First-principles data

With PBEsol+DMFT, we obtain for a (001) slab of YVGe [P4/nmm] (7.6-Å-thick slab) a largest screened d-shell local moment in the paramagnetic phase of 0.328 μ_B, a largest instantaneous d-shell moment m$_{inst}$ of 1.901 μ_B and a m*/m$_{band}$ of 1.193. Calculations on a (100) slab of CaNi$_2$Cu$_4$ [I4/mmm] (9.3-Å-thick slab) with PBEsol yield an average DOS within approximately ±0.2 eV of the Fermi level of 0.692 states/eV per atom.